Computed values

r2SCAN meta-GGA gives an O atom (bonded to 2 Ga and 2 Zn; 3.58 Å from the defect) at interstitial H (charge +1; as a hydroxyl; nearest metals Zn at 2.4 Å, Ga at 2.5 Å, Ga at 2.5 Å, In at 2.6 Å and In at 3.0 Å) in low-density non-crystalline InGaZnO$_{4}$ (mass density 5.53 g/cm³) (remark: such values missed their lab check; a learned potential made the glass) a nuclear quadrupole coupling constant C_Q of ¹⁷O of 3.69 MHz and a quadrupolar asymmetry parameter η$_{Q}$ of 0.68.